wurtzite zinc polonide / r2SCAN / r2SCAN gap without the coupling 0.22 eV
monoclinic Tm6BaGe7O24 (space group P2_1/m) / r2SCAN / hole mass (at 6° from a) 7.5 m_e / hole mass (along b) 12 m_e / hole mass (at 6° from the normal to the ab plane) 28 m_e
monoclinic Al2Na2Se3 (space group C2/m) / r2SCAN / electrons per atom (filled shells, Al 3p) 1.8 / electrons per atom (filled shells, Se 4p) 4.9 / band centre from the valence band top (filled shells, Se 4p) -2.79 eV
URuH6 (space group R-3m) / r2SCAN / formation energy -0.28 eV per atom